An antimony dopant on a zirconium site (Sb_Zr) in zircon-type ZrSiO4 (1 in 8) was studied in r2SCAN meta-GGA, where its net spin moment of the cell equals 1 μB and its largest spin moment on one atom equals 0.271 μB.

Within DFT (PBEsol), a neutral vacancy on the zinc sublattice (V_Zn) (site 2 of 3) in Sc2Zn3O6 (R3m, rhombohedral) (44-atom cell) is found to have a net spin moment of the cell of 2 μB and a largest spin moment on one atom of 0.403 μB.

A silicon dopant on a nickel site (Si_Ni) in ilmenite nickel titanium trioxide (1 in 8) was studied in DFT (PBEsol) (remark: not the ground state), where its net spin moment of the cell equals 12 μB and its largest spin moment on one atom equals 1.391 μB.

A neutral I vacancy (next to 2 Ag) in BaAgI3 (C2/m) (30-atom cell) was studied in DFT (PBEsol) (remark: doubtful: the moment doesn't fit the electron count, so bands are partly filled on this k-mesh), where its net spin moment of the cell equals 0.557 μB and its largest spin moment on one atom equals 0.053 μB.

A neutral vacancy on the chlorine sublattice (V_Cl) in caesium hexachloroplumbate(IV) (Cs2PbCl6) (P-3, trigonal) (27-atom cell) was studied in r2SCAN meta-GGA, where its net spin moment of the cell equals 0.998 μB and its largest spin moment on one atom equals 0.194 μB.

Ta substituting for Mg (site 2 of 2) in β-MgMoO4 (C2/m) (1 in 4) was studied in BLYP (remark: doubtful: the moment doesn't fit the electron count, so bands are partly filled on this k-mesh), where its net spin moment of the cell equals 1.964 μB and its largest spin moment on one atom equals 0.615 μB.

An iridium dopant on a tantalum site (Ir_Ta) in M-yttrium orthotantalate (C2/c, monoclinic) (1 in 4) was studied in DFT-LDA, where its net spin moment of the cell equals 2 μB and its largest spin moment on one atom equals 1.016 μB.

Within HSE06 hybrid DFT, a gadolinium dopant on a barium site (Gd_Ba) in cubic barium metastannate (25% Gd) (remark: doubtful) is found to have a net spin moment of the cell of 6.25 μB and a largest spin moment on one atom of 6.849 μB.

A niobium dopant on a titanium site (Nb_Ti) in NiCr2TiO6 (R3, rhombohedral) (1 in 4) was studied in r2SCAN meta-GGA, where its net spin moment of the cell equals 17 μB and its largest spin moment on one atom equals 2.622 μB.

A silicon dopant on a nitrogen site (Si_N) (next to 2 Ga and 2 In) in ordered In0.2Ga0.8N (Imm2, orthorhombic) (1 in 15) was studied in vdW-DF-cx (remark: doubtful), where its net spin moment of the cell equals 0.134 μB and its largest spin moment on one atom equals 0.042 μB.

Within DFT (PBEsol), a neutral Zn vacancy in LiNbO3-type ZnPbO3 (R3c) (40-atom cell) is found to have a net spin moment of the cell of 2 μB and a largest spin moment on one atom of 0.147 μB.

A neutral vacancy on the aluminum sublattice (V_Al) (next to 1 As and 3 P) in In2AlP2As (Cm, monoclinic) (36-atom cell) was studied in r2SCAN meta-GGA, where its net spin moment of the cell equals 0.999 μB and its largest spin moment on one atom equals 0.188 μB.

Within DFT-LDA, Sb substituting for S (site 3 of 5) in Sn4PtS10 (P-3m1) (1 in 30) (remark: doubtful: the moment doesn't fit the electron count, so bands are partly filled on this k-mesh) is found to have a net spin moment of the cell of 0.750 μB and a largest spin moment on one atom of 0.119 μB.

A lead dopant on an indium site (Pb_In) (site 2 of 2) in In3Al3B2N8 (Cmm2, orthorhombic) (1 in 6) was studied in r2SCAN+rVV10 (remark: doubtful), where its net spin moment of the cell equals 0.500 μB and its largest spin moment on one atom equals 0.083 μB.

Within HSE06 hybrid DFT, a neutral P vacancy (site 1 of 3) in In6P5As (Pmm2) (24-atom cell) (remark: doubtful) is found to have a net spin moment of the cell of 0.500 μB and a largest spin moment on one atom of 0.083 μB.

Within HSE06 hybrid DFT, Mn substituting for Zr in ZrTe (P-6m2) (1 in 18) is found to have a net spin moment of the cell of 4.244 μB and a largest spin moment on one atom of 4.498 μB.

A germanium dopant on an arsenic site (Ge_As) in Ca3AsClBr2 (P4/mmm, tetragonal) (1 in 4) was studied in HSE03, where its net spin moment of the cell equals 1 μB and its largest spin moment on one atom equals 0.427 μB.

A chromium dopant on a palladium site (Cr_Pd) in pyrite-type palladium dinitride (1 in 16) was studied in MS-B86bl (remark: doubtful: the moment doesn't fit the electron count, so bands are partly filled on this k-mesh), where its net spin moment of the cell equals 3.385 μB and its largest spin moment on one atom equals 3.119 μB.

Within HSE06 hybrid DFT, a molybdenum dopant on a copper site (Mo_Cu) in copper monoxide (CuO) (P42/mmc, tetragonal) (1 in 16) (remark: doubtful: the cells may be in different spin or electronic states, so their differences needn't come from the stated change) is found to have a net spin moment of the cell of 2.996 μB.

Within r2SCAN+D3(BJ), a neutral C-on-N antisite in Al4CN2O (I-42m) (40-atom cell) is found to have a net spin moment of the cell of 1 μB and a largest spin moment on one atom of 0.331 μB.

Within r2SCAN meta-GGA, a neutral vacancy on the boron sublattice (V_B) (site 1 of 2) in huntite-type YbAl3B4O12 (40-atom cell) (remark: 4f levels left out; 4f moments left out) is found to have a net spin moment of the cell of 3 μB and a largest spin moment on one atom of 0.787 μB.

Within MS-PBEl, a neutral Sb-on-Pd antisite (site 1 of 4) in Cr2Pd9Sb (P4/mmm) (24-atom cell) (remark: doubtful) is found to have a net spin moment of the cell of 13.78 μB.

A neutral vacancy on the potassium sublattice (V_K) (4-fold site) in K6Fe2O5 (Cm, monoclinic) (26-atom cell) was studied in r2SCAN meta-GGA, where its net spin moment of the cell equals 1 μB and its largest spin moment on one atom equals 3.309 μB.

Within HSE06 hybrid DFT, neutral interstitial copper (Cu_i) in CuMnTe2 (P-4m2, tetragonal) (32-atom cell) is found to have a net spin moment of the cell of 33 μB and a largest spin moment on one atom of 4.476 μB.

Cl substituting for O in magnetite (Fe3O4) (Fd-3m) (1 in 16) was studied in HSE12, where its net spin moment of the cell equals 55 μB and its largest spin moment on one atom equals 4.240 μB.

Within r2SCAN meta-GGA, neutral antisite radium on the hafnium sublattice (Ra_Hf) in RaHfO3 (Pm-3m, cubic) (35-atom cell) is found to have a net spin moment of the cell of 1.998 μB and a largest spin moment on one atom of 0.325 μB.

Within r2SCAN+rVV10, a neutral O vacancy in Ba2Mn2As2O (C2/m) (28-atom cell) is found to have a net spin moment of the cell of 0.000 μB and a largest spin moment on one atom of 4.289 μB.

S substituting for N in Sr3MnN3 (P63/m) (1 in 12) was studied in HSE06 hybrid DFT, where its net spin moment of the cell equals 9 μB and its largest spin moment on one atom equals 1.973 μB.

Within r2SCAN meta-GGA, Na substituting for K in a sheet of KOsOBr4 (1 in 4) (remark: doubtful: the cells may be in different spin or electronic states, so their differences needn't come from the stated change) is found to have a net spin moment of the cell of 2.764 μB.

A scandium dopant on a tantalum site (Sc_Ta) in lanthanum orthotantalate (LaTaO4) (Cmc21, orthorhombic) (1 in 4) was studied in TASK, where its net spin moment of the cell equals 2 μB and its largest spin moment on one atom equals 0.714 μB.

V substituting for Cr (4-fold site) in MgCr5Se8 (I-4m2) (1 in 10) was studied in DFT-LDA, where its net spin moment of the cell equals 31 μB and its largest spin moment on one atom equals 3.882 μB.

Within r2SCAN+rVV10, a neutral vacancy on the arsenic sublattice (V_As) (next to 1 B) in Ga3B2As5 (Imm2, orthorhombic) (50-atom cell) is found to have a net spin moment of the cell of 1 μB and a largest spin moment on one atom of 0.194 μB.